According to binary-encounter-Bethe (BEB) theory on G0W0 levels//ωB97X-D3(BJ), gaseous SiMe2(OEt) (name: ethoxodimethylsilicon) (remark: this method missed its lab check) has a maximum total electron-impact ionization cross section of 17.6 Å².
According to harmonic transition-state theory on optB88-vdW//rev-vdW-DF2, the surface reaction SiCl2I_ads → SiClI_ads + Cl_ads on Ti5Si3(0001), Si/Ti termination (remark: the same calculation in rev-vdW-DF2 missed its lab check on barriers; the program warned about an electronic state; the barrier may be too low, as DFT didn't follow the whole path) has a lg(k_fwd/s⁻¹) at 200 °C of 7.1, a lg(k_fwd/s⁻¹) at 300 °C of 8.2, a lg(k_fwd/s⁻¹) at 400 °C of 8.9 and a lg(k_rev/s⁻¹) at 300 °C, site-normalised, unit coverages of -4.6.
According to HSE06 on r2SCAN geometries, an In atom (bonded to 7 O at 2.15 to 2.46 Å) in a-In-Ga-O (cation ratio In:Ga = 3:1) (defect-free, melt-quenched sample 7) (remark: such values missed their lab check, which had only other elements; a learned potential made the glass) has a nuclear quadrupole interaction constant C_Q(¹¹⁵In) of 156 MHz.
At the r2SCAN-D4//ωB97X-D3(BJ) level, the gas-phase abstraction reaction of GeH4 with NH2 to give GeH3 and NH3 (remark: the same calculation in ωB97M-V missed its lab check on activation energies) shows a H(TS) − H(separated reactants) at 298 K on the doublet (S = 1/2) surface of -4.0 kJ mol⁻¹.
According to RPBE, a single In adatom on Ir(111) (remark: the same calculation in r2SCAN+rVV10 missed its lab check on metal adatoms) has an adatom adsorption energy E_ads (gas-phase atom as zero, negative if bound) of -2.819 eV.
According to r2SCAN+rVV10, a neutral Te atom on Ge's site in clean germanium (001) surface with a 2×1 reconstruction (lateral cell area of 1.28 nm²) (remark: this method missed its lab check; its electronic state is in doubt; may include the trapping of the dopant's carrier) has an E_seg, 9th → 3rd layer, between dimer rows (negative if favorable) of -0.81 eV.
At the HSE level, V_O with 2 H added near the interface of Al2O3 on Ga-terminated GaAs(001) (0.1 Å into the amorphous Al2O3 from interface 1, the upper cation-terminated (001) face of GaAs against Al2O3) (remark: one site in one model; shallow levels aren't counted; the passivant doesn't stay bonded at the defect; includes a wider rearrangement of the stack) shows a preferred charge state in the p-type limit (Fermi level at the GaAs VBM) of 4 e and a q (E_F at GaAs CBM) of 0.00 e.
According to optB88-vdW//rev-vdW-DF2, the surface reaction HCOOH* → CHOH* + O* over Rh(111) at a Me-amd coverage of 2.5 per nm² (1.57 nm² cell, Me-amd: N,N'-dimethylacetamidinate) (remark: the same calculation in rev-vdW-DF2 missed its lab check on clean surfaces' barriers; the barrier may be too high, as the path starts above the reactants' lowest state; any barrier to entering the layer is left out) has an apparent activation barrier, referenced to the gas-phase reactant of 0.11 eV.
According to DD-RSH-CAM, Be_Bi in tellurobismuthite (Bi2Te3) (remark: this method missed its lab check) has a highest stable defect charge state of 0.00 e and a lowest stable charge state q of -1 e.
According to rev-vdW-DF2, the reaction Mo(CH3)Cl4* + H* → MoCl4* + CH4* on the Mo(111) surface (remark: this method puts whole depositions too far uphill) has a reaction energy relative to isolated adsorbed species, without coadsorbate interactions of 0.45 eV.
According to r²SCAN, Hf_Zn in ordered ZnSe0.25S0.75 (P-43m, no. 215) (alloy with an ordered atomic arrangement) (remark: the spin is unsure) has a number of unpaired spins in charge state +2 of 0.0, a number of unpaired spins in charge state +1 of 1, a number of unpaired spins in charge state 0 of 0.0 and a μ_Hf in the PAW sphere at defect charge state q = +1 of 0.60 μ_B.
At the r2SCAN + one-dimensional multiphonon theory with HSE06 coupling level, the H_i-O_i associate in monoclinic Ga2O3 (total spin moment of 1 μB in the 0 charge state and 0 μB in the -1 charge state, with a metastable structure in the -1 charge state) (remark: one charge is never the lowest (negative U); the carrier changes its orbital on the way; the host also self-traps holes; from an extrapolated curve; other routes probably dominate; near or past the s-wave limit, so it only shows fast capture; such values missed their lab check badly, and real capture can be far faster) shows a direct non-radiative multiphonon capture cross-section for holes at room temperature, defect initially in charge state -1 of 3.1e-14 cm².